At the DD-RSH-CAM with spin-orbit coupling level, chalcopyrite lithium aluminum telluride shows a calculated band gap of 3.3 eV.
According to r2SCAN, RhCuB (Fdd2) has a volume of 11 Å³ per atom.
According to r2SCAN, Lu2Co3Al (R-3m, rhombohedral) has a spin polarisation of the current, negative for the minority spin of 31 %, a lowest plasma frequency of any direction of 3.46 eV, a highest plasma frequency of any direction of 4.63 eV, a resistivity times mean free path of 13.6 10⁻¹⁶ Ω m², a resistivity times mean free path, along the best axis of 11.1 10⁻¹⁶ Ω m² and a resistivity times mean free path, along the worst axis of 15.4 10⁻¹⁶ Ω m².
At the HSE06 level, Pr2SeS2 (P-3m1) shows an energy of formation of -2.2 eV per atom.
According to r2SCAN+U, ZnNi4O5 (C2/m, monoclinic) has a volume of 9 Å³ per atom.
At the r2SCAN level, SrAs2P (C2/m, monoclinic) shows a free path beyond which half of the heat is carried at 300 K by the Boltzmann equation in r2SCAN of 19.1 nm and a share of the heat-carrying phonons' scattering that is by four-phonon collisions at 300 K by the Boltzmann equation in r2SCAN of 8.5 %.
At the HSE06 level, KPt4O8 (C2/m) shows a free path beyond which half of the heat is carried at 300 K by the Boltzmann equation in HSE06 of 48.7 nm, a share of the heat-carrying phonons' scattering that is by four-phonon collisions at 300 K by the Boltzmann equation in HSE06 of 16.9 % and a rise in the lattice thermal conductivity in HSE06 at 300 K with one isotope of each element of 1.35 %.
According to HSE06, AgCuHgSiS4 (I-4) (temperature: 300) has a lattice thermal conductivity in its best direction at 300 K by the Boltzmann equation in HSE06 of 1.27 W/(m K), a mean lattice thermal conductivity with one isotope of each element at 300 K by the Boltzmann equation in HSE06 of 1.11 W/(m K), a share of the heat-carrying phonons' scattering that is by four-phonon collisions at 300 K by the Boltzmann equation in HSE06 of 27.0 %, a free path beyond which half of the heat is carried at 300 K by the Boltzmann equation in HSE06 of 52.7 nm, a lattice thermal conductivity along a at 300 K by the Boltzmann equation in HSE06 of 1.27 W/(m K) and a lattice thermal conductivity along b at 300 K by the Boltzmann equation in HSE06 of 1.27 W/(m K).
At the r2SCAN's bands fitted to HSE06's (with spin-orbit coupling) level, orthorhombic silicon diarsenide shows a band gap of the bands used, in HSE06 with spin-orbit coupling of 1.48 eV.
At the DD-RSH-CAM with spin-orbit coupling level, Ca2Zr3O8 (C2/m, monoclinic) shows a calculated excess of the least direct gap over the band gap by DD-RSH-CAM of 0.11 eV.
According to Boltzmann equation in r2SCAN, Sr3GeBr2 (C2/m, monoclinic) (temperature: 300) has a mean lattice thermal conductivity at 300 K by the Boltzmann equation in r2SCAN of 0.53 W/(m K), a lattice thermal conductivity in its worst direction at 300 K by the Boltzmann equation in r2SCAN of 0.45 W/(m K), a ratio of the best direction's lattice thermal conductivity to the worst's at 300 K by the Boltzmann equation in r2SCAN of 1.41, a mean width of the phonons, as a share of their frequency, at 300 K by the Boltzmann equation in r2SCAN of 5.91 % and a share of the lattice thermal conductivity that is tunnelling between modes at 300 K by the Boltzmann equation in r2SCAN of 29.29 %.
At the Boltzmann equation in r2SCAN+rVV10 level, ordered Hg0.25Cd0.75Se (P-43m, cubic) shows a share of the lattice thermal conductivity that is tunnelling between modes at 300 K by the Boltzmann equation in r2SCAN of 9.16 %, a ratio of the best direction's lattice thermal conductivity to the worst's at 300 K by the Boltzmann equation in r2SCAN of 1.00, a lattice thermal conductivity in its worst direction at 300 K by the Boltzmann equation in r2SCAN of 1.14 W/(m K), a mean width of the phonons, as a share of their frequency, at 300 K by the Boltzmann equation in r2SCAN of 3.40 % and a mean lattice thermal conductivity at 300 K by the Boltzmann equation in r2SCAN of 1.14 W/(m K).
According to PBEsol+DMFT at 600 K with no U on the anions and a fixed double counting, spinel Ni2CoO4 (Fd-3m, cubic) (double counting: fixed, bands: pbesol, kelvin: 600, wavelength: 5000) has a paramagnet's gap in DMFT's optics of 0.0 eV, a reflectance at 5000 nm by DMFT of 82 %, an absorption coefficient at 5000 nm by DMFT of 24.6 per μm, a weight of the conductivity under 0.5 eV by DMFT, as a share of the bands' of 82 %, a solar absorptance of a metal's flat surface by DMFT of 47.3 % and a daylight transmittance of a metal's 10 nm film by DMFT of 52 %.
According to r2SCAN, Sc6VO12 (R-3) has an energy of formation of -3.4 eV per atom.
According to r2SCAN with the coupling to phonons, LaRhGa4Ge2 (R-3m, rhombohedral) (spin-orbit: if heavy) has a Sommerfeld coefficient γ in r2SCAN, with any correction for spin-orbit coupling of 9.30 mJ/(mol K²).
According to phonons at Γ and the response to a field (r2SCAN+rVV10), ordered AgGaSe0.5S1.5 (C2, monoclinic) has a static permittivity, as AMSET was given it of 9.4 and a polar phonon's effective energy of 30 meV.
At the r2SCAN level, the (10-2) surface plane of NaAu4Ga2 (P2_1/c, monoclinic) shows a work function of 3.9 eV.
At the r2SCAN level, MgAl2GeN4 (I-42m) shows a density of 3.89 g/cm³, an energy above competing phases of 38 meV/atom and a cohesive energy of 5.14 eV/atom.
At the r2SCAN level, bronze-phase titanium dioxide shows a shear modulus of 67 GPa and a Young's modulus of 182 GPa. When TiO2 (phase not stated) is measured, the shear modulus is 112 GPa (298 K, isotropic average from single-crystal elastic constants) and the Young's modulus is 280 GPa (typical, dense ceramic).
At the HSE06 level, Bi3AsTe6 (R3m, rhombohedral) shows a calculated least direct gap of 0.85 eV, a calculated band gap with spin-orbit coupling of 0.14 eV, a density of 7.10 g/cm³ and an energy above competing phases of 30 meV/atom.
According to r2SCAN+rVV10, the (10-13) surface plane of Pr2NCl (P6_3/mmc, hexagonal) has a surface energy of 1.1 J/m².
According to HSE06, ordered Ga0.5Al0.5N (P3m1, trigonal) has a volume of 11 Å³ per atom.
At the anisotropic Eliashberg theory in r2SCAN level, skutterudite-type nickel triphosphide shows a superconducting temperature by anisotropic Eliashberg theory in r2SCAN, with any correction for spin-orbit coupling of 5.2 K.
At the Boltzmann equation in r2SCAN+U level, Mn2SiO4 (Pnma) (remark: without scattering by spins) shows a ratio of the lattice thermal conductivity in r2SCAN+U at 300 K in the best direction to that in the worst of 2.03, a lattice thermal conductivity in r2SCAN+U at 300 K in the worst direction of 2.36 W/(m K) and a mean lattice thermal conductivity at 300 K by the Boltzmann equation in r2SCAN+U of 3.86 W/(m K).
At the r2SCAN level, Al4SiC4 (Pnma, orthorhombic) shows a density of 3.04 g/cm³, an energy above competing phases of 32 meV/atom and a cohesive energy of 5.70 eV/atom. Experiment gives Al4SiC4 (hexagonal, P63mc) a density of 3.03 g/cm³.
At the r2SCAN+U with independent particles and r2SCAN+U's gap, at long wavelengths level, Bi2Fe4O9 (Pbam, orthorhombic) (gap: own, wavelength: 413, thickness: 200) shows a long-wave refractive index by independent particles of 2.31 and a long-wave birefringence by independent particles of 0.058.
According to Boltzmann equation in r2SCAN, Ca2OS (Pmmn) has a share of the lattice thermal conductivity that is tunnelling between modes in r2SCAN at 300 K of 3.70 %, a ratio of the best direction's lattice thermal conductivity to the worst's at 300 K by the Boltzmann equation in r2SCAN of 1.63, a lattice thermal conductivity in its worst direction at 300 K by the Boltzmann equation in r2SCAN of 5.29 W/(m K), a mean width of the phonons, as a share of their frequency, in r2SCAN at 300 K of 1.6 % and a mean lattice thermal conductivity at 300 K by the Boltzmann equation in r2SCAN of 6.77 W/(m K).
At the PBEsol level, rock-salt YAs (Fm-3m) shows a net moment of 0.0 μB per atom.
At the r2SCAN+rVV10 level, ordered SnSe0.5S0.5 (P2_1/c, monoclinic) shows a calculated band gap of 0.9 eV.
At the r2SCAN level, the (02-21) surface plane of SrSn4O9 (P321, trigonal) shows a surface energy of 0.9 J/m².
According to HSE06, Na2LaYF8 (I-4, tetragonal) has a volume of 15 Å³ per atom.
According to r2SCAN, on the structure from HSE06, of the electrons alone, at long wavelengths, BaBe3O4 (P-62c, hexagonal) has a refractive index in r2SCAN of 1.785 and a birefringence in r2SCAN of 0.022.